DFT results

| formula | case | functional | remark | Arrhenius activation energy Ea with the adsorbed state as initial state, T = 250 °C [eV] | log10 of the forward rate constant from the adsorbed state (s⁻¹) at 250 °C | log10(k_rev/s⁻¹) at 250 °C | log10 of the reactive sticking coefficient at 250 °C |
|---|---|---|---|---|---|---|---|
| amorphous SiO₂ film surface with an areal OH density of 4.1/nm² | reaction [C2H3O2]* + Ru(dmbd)(CO)3 → [C2H3O2]Ru(dmbd)(CO)2* + CO (Ru(dmbd)(CO)3 = tricarbonyl(2,3-dimethylbutadiene)ruthenium) at a full inhibitor layer of acetic acid (bound by AcOH + OH* → C2H3O2* + H2O; 3.4 per nm²), less one molecule per cell,, 1.45 nm² cell, gas at 10 Pa | transition-state theory on HSE06-D3(BJ)//r2SCAN+rVV10 | not checked against measurements; an unconfirmed saddle; one patch of a glass that a learned potential made; the slab has a lower form; with estimated vibrations | 1.87 | -4.0 | 7.6 | -16.3 |